NaCl3 [R-3m, no. 166] / PET-OMat-S (machine-learned potential) / atomic volume 30.7 Å³/atom
TaNb2TiC4 [P2/m, no. 10] / DFT-r2SCAN / density of states N(E) averaged over approximately E_F ± 0.2 eV 0.323 states/eV per atom
GaCsSe3 [Cc, no. 9], [100], [010] shear strain component = +4.5% / AK13 / harmonic average of the effective mass of holes over crystal directions 3.328 m_e
Mn4TaHf3 [P4/mmm, no. 123] / DFT-PBEsol / ΔH_f -0.18 eV per atom